Compound; Space group; System; Theory; Remark; Result; measured
Al3InAsSb3; P3m1, No. 156; at the lattice parameters of InGa3AsSb3; HSE12; -; computed band gap 0.51 eV; -
CoIrCaSi2; I-4m2, No. 119; -; optB88-vdW; -; N(E) within ~0.2 eV of EF 0.355 states/eV per atom; -
NiV; P21/m, No. 11; -1.6% [010] uniaxial strain; MEAM (force field); -; frequency of the lowest Γ-point optical mode (negative values denote imaginary frequencies) 166.8 cm⁻¹; -
Ti3Pd5; P4/mmm; -1.6% biaxial strain in the (110) plane; HSE12s; -; "strain-induced change in total energy 8.474 meV/atom; mean in-plane stress σ∥ (positive = tensile) -5.874 GPa"; -
Ga7Sb5As2; R3m, No. 160; 4 GPa; DFT-PBEsol; -; computed band gap 0.00 eV; -
SnIn2S; I-42d, No. 122; +1.5% [110] uniaxial strain; DFT-PBEsol; without LO-TO splitting; highest Γ-point phonon frequency 226 cm⁻¹; -
Ca4AsS2Cl; I4/mmm, No. 139; -; DFT-PBEsol; without LO-TO splitting; highest Γ-point phonon frequency 235 cm⁻¹; -
Ga5AlAs6; P31m; -; DFT-HSE06; -; computed direct band gap 1.459 eV; -
AlAuSe2; R-3m, No. 166; -; DFT-r2SCAN; -; heat of formation -0.62 eV per atom; -
MgHgS2; P-4m2; -; WC; -; computed band gap 1.01 eV; -
K2SeI4; I4/mmm, No. 139; -; optB88-vdW; without LO-TO splitting; highest Γ-point phonon frequency 143 cm⁻¹; -
MgCa2S3; P-3m1, No. 164; -; DFT-PBEsol; -; heat of formation -1.96 eV per atom; -
ordered PbSe0.8Te0.2; R-3m, No. 166; 2 GPa; HISS; -; average volume per atom 29.0 A^3/atom; -
zinc-blende CuI; -; -; DFT-HSE06; -; "density ρ 5.591 g/cm^3; mean NN distance 2.639 angstrom; lattice parameter a 6.094 angstrom; mean I-site bond distance (CN = 4) 2.639 angstrom"; density = 5.63 g/cm³ (marshite), a = 6.04 Å (zincblende (B3), 298 K)
IrCrTe; Cmcm, No. 63; sheared by +3.6% between the [010] and [001] axes; rVV10; -; computed band gap 0.00 eV; -
Sr4SbBiO; I4mm, No. 107; -; DFT-PBEsol; -; K0 40 GPa; -
SnCdSb2; I-42d, No. 122; -; DFT-PBEsol; -; K0 43 GPa; -
AlZn2BaSi; Fmm2, No. 42; -; PET-OMat-S (machine-learned potential); -; maximum zone-centre vibrational frequency of the computational cell 294.7 cm⁻¹; -
CuRhHfSi2; I-4m2, No. 119; -; DFT-r2SCAN; -; heat of formation -0.70 eV per atom; -
Ga3VO7; R3m; +2% biaxial strain in the (11-20) plane, other dimensions held; HSE06+BSE; -; "binding energy of the first direct exciton 1.630 eV; photon energy of the first optically allowed exciton resonance 3.728 eV; refractive index n at 589 nm with electron-hole interaction 2.066"; -
SnHgPb2Te4; P4mm, No. 99; -; DFT (LDA); -; K0 51 GPa; -
Ga2InSbAs2; Imm2, No. 44; -; DFT-r2SCAN; doubtful: the gap is so narrow that the bands may be crossed or inverted; computed direct band gap 0.048 eV; -
Ag2GeTe3; Cm, No. 8; -; DFT-HSE06; -; N(E) within ~0.4 eV of EF 0.129 states/eV per atom; -
anticotunnite Li2O; -; +1% [010] uniaxial strain; DFT-PBEsol; -; "strain-induced change in total energy 0.356 meV/atom; σ (uniaxial, tension positive) 1.488 GPa"; -